At the PBEsol level, PtAu<sub>4</sub> [I4/m] shows a density of states within about 0.2 eV of the Fermi level of 0.326 states/eV per atom.

According to SevenNet-0 (machine-learned potential), Au2InO4 [I41/a] (remark: without LO-TO splitting) has a highest zone-center phonon of 525 cm⁻¹.

According to PET-OMat-S (machine-learned potential), Nb<sub>2</sub>As [I4/mmm] (remark: without LO-TO splitting) has a highest zone-center phonon of 282 cm⁻¹.

At the PBEsol+D3(BJ) level, MgSn [P-6m2] (on the lattice of InSn) shows a density of states within about 0.2 eV of the Fermi level of 0.467 states/eV per atom.